## (0001)-oriented β-Si3N4 with surface concentrations of 6.0 × 10¹⁴ NH2/cm² and 6.0 × 10¹⁴ NH/cm², surface N atom (bonded to 2 Si, and to Hf of the adsorbate; 1.5 Å below the adsorbate-free surface's top heavy atom) beside the adsorbed product of the step N-HfCl2(NH2)* + NH3 → N-HfCl(NH2)2* + HCl (earlier: HfCl4 binds at N-H and loses Cl as HCl, then NH3 replaces the grafted group's Cl with NH2, releasing HCl), surface coverage 0.67 nm⁻²
r2SCAN+rVV10 results
remark: the product may have lower forms
length of the N–Si bond: 1.69 angstrom
interatomic distance of the N-Hf bond (substrate to adsorbate): 2.15 angstrom

## alpha-quartz SiO2, N–Ga defect pair (N_O–Ga_Si), charge state 0, C1 symmetry
HSE06 at r2SCAN's lattice results
nitrogen–silicon bond distance in the defect center: 1.774 angstrom

## diamond cubic Si, N–Ge defect pair (N_i–Ge_Si), Cs-symmetric defect, net charge +1
RPBE at r2SCAN's lattice results
smallest bond length r(N–Si) at the defect centre (64-site cell, one-point Brillouin-zone sampling): 1.713 angstrom

## zircon-type HfSiO4, substitutional N on the O site (N_O), Cs-symmetric defect, net charge -1
HSE06 at r2SCAN's lattice results
nitrogen–silicon bond distance in the defect center: 1.646 angstrom